Within dielectric-dependent r2SCAN hybrid on r2SCAN geometries, Zn on Ge's site at the Lomer edge dislocation in Ge (Fd-3m) (Burgers vector 1/2⟨110⟩, line along ⟨110⟩, glide plane (001), core structure: 5/7 ring, one defect per 16.1 Å of line) (remark: the same calculation in r2SCAN missed its lab check in Si; an electronic state is unsure; the crystal between the cell's cores is strongly sheared) is found to have a segregation energy to the dislocation for charge state -2, sign chosen so that positive means attraction of 1.01 eV.